First-principles data

## ZrHfSSe3 in P3m1, trigonal, under +0.75% of biaxial strain in the (0001) plane
HSE06@PBE results
computed largest gap near EF: 1.190 eV
computed E_gap (HOMO-LUMO): 1.190 eV